Within r²SCAN+rVV10//rev-vdW-DF2, the dissociation of adsorbed CH2CNHC into adsorbed CH2CNC and H on Ni(111) (remark: the same calculation in rev-vdW-DF2 missed its lab check) is found to have a barrier height from the adsorbed reactant to the transition state of 1.23 eV.
The complex formed by N in an interstitial position and a F-on-O substitution in baddeleyite-type hafnium(IV) oxide (charge 0, on the O site with 3 Hf at 2.04 to 2.14 Å, atom: N with 1 O at 1.51 Å and 3 Hf at 2.10 to 2.15 Å, part of the defect) was studied in r²SCAN ΔSCF (remark: such values missed their lab check), where its N 1s XPS chemical shift vs. N on the O site (q = -1) equals 2.31 eV, its initial-state contribution to the N 1s core-level shift relative to substitutional N on the O site in charge state -1 equals 1.95 eV and its N 1s XPS shift due to final-state effects (referenced to nitrogen substituting for oxygen in the -1 charge state) equals 0.36 eV.
An N atom (in C6H15NSi; bonded to 2 C and Si) of reacted SiH3(NiPr2) (split into C6H15NSi (on Co) and 2 × H (on Co)) on bare Co(0001) slab (coverage = 1.19/nm2) was studied in r²SCAN ΔSCF on r²SCAN+rVV10 geometries (remark: not checked against measurements; other products may be lower; the hole is probably overscreened in this small cell), where its N 1s XPS chemical shift vs. N bonded to 2 C and Si in the free SiH3(NiPr2) molecule, corrected by adding the work function of the surface without the adsorbate equals -0.34 eV and its final-state (screening) part of the N 1s shift (relative to N bonded to 2 C and Si in gaseous SiH3(NiPr2), after adding the adsorbate-free surface's work function) equals -2.21 eV.
a free pair of neutral phosphorus and antimony atoms (collision treated classically, repulsive wall only, lowest state found, as a function of relative translational energy) was studied in scalar-relativistic MP2 (remark: not checked against measurements; less sure, as one determinant describes the pair poorly; the basis may hold a barely bound electron too tightly), where its momentum-transfer cross section at 3000 eV equals 0.616 Å².